DFT results

DD-PBE0 on HSE06 geometries predicts that a vacancy of O in alpha-Al2O3 in R-3c (charge -1, spin 1/2, about C1 symmetry, nucleus: Al with 5 O at 1.89 to 2.04 Å, with the most spin) (remark: this charge is never the stable one; the isotropic part lacks core polarization) has an isotropic ²⁷Al hyperfine coupling a of 730 MHz and an axial ²⁷Al hyperfine coupling b (A∥ = a + 2b) of 22.4 MHz. DD-PBE0 on HSE06 geometries predicts that a missing N atom in AlN (charge 0, spin 1/2, about Cs symmetry, nucleus: Al with 3 N at 1.88 to 1.90 Å, with the most spin) (remark: the isotropic part lacks core polarization) has an isotropic ²⁷Al hyperfine coupling a of 196 MHz and an axial ²⁷Al hyperfine coupling b (A∥ = a + 2b) of 15.2 MHz.